First-principles data

HSE06 ΔSCF on r2SCAN+rVV10 geometries predicts that a surface Hf atom (bonded to 6 O, and to O of the adsorbate; 1.6 Å below the adsorbate-free surface's top heavy atom) beside intact adsorbed O3 on hydroxyl-covered monoclinic HfO2(-111) with OH densities of 2.3 nm⁻² (terminal) and 2.3 nm⁻² (bridging) (coverage 0.76 per nm²) (remark: its lab check passed, but had no case like this; less sure for a transition metal in a compound) has a core-level Hf 4f7/2 binding-energy shift (relative to the substrate's own line) of 0.48 eV.